Computed values

Calculations on the reaction Si2Cl6 → SiCl3* + SiCl3* (dissociative adsorption; SiCl3 = trichlorosilyl) on (110) face of molybdenum with 0.5 monolayer of atomic oxygen in a (2×1) superstructure on threefold-coordinated hollow sites (1.12 nm² simulation cell) with r2SCAN+rVV10 yield a ZPE contribution to the overall reaction energy, from the separated reactants to the product of 0.05 eV. With HSE06, we obtain for BIrPd in Fdd2 (r2SCAN-relaxed structure, c < a < b) an average Fermi velocity of 4.66 ×10⁵ m/s. Calculations on the surface step CHCHCH(O)CHCCC* + O* → CCHCH(O)CHCCC* + OH* on the (10$\bar{1}$1) face of ruthenium with r2SCAN+rVV10//rev-vdW-DF2 (remark: the same calculation in rev-vdW-DF2 missed its lab check; a much lower path may exist) yield a ΔE‡ from the separately adsorbed reactants of 1.76 eV. Calculations on an isolated system of one neutral zirconium atom and one neutral palladium atom (energies in the center-of-mass system, collision at zero impact parameter, lowest state found) with scalar-relativistic MP2 (remark: not checked against measurements) yield a turning-point distance for a collision energy of 1000 eV of 0.681 Å and a turning-point distance for a collision energy of 3000 eV of 0.4812 Å.